Calculated properties

Compound & System & Method & Remark & Core-level C 1s binding-energy shift (relative to the same atom without the defect) [eV] & Initial-state part of the C 1s shift (relative to the same atom without the defect) [eV] & Final-state (screening) part of the C 1s shift (relative to the same atom without the defect) [eV] \\
\hline
4H-SiC(1$\bar{1}$00)/SiO$_2$ interface structure & C atom (bonded to 1 C at 1.73 Å and 3 Si at 1.90 to 2.00 Å; bonded to the added C; 1.2 Å into the 4H-SiC from the interface) at C on Si's site (charge 0; 2.0 Å into the 4H-SiC from the interface) in a stack & PBEsol ΔSCF on HSE06 geometries & atoms' shifts narrowly missed their lab check; one small model of the interface & 0.56 & 0.72 & -0.16 \\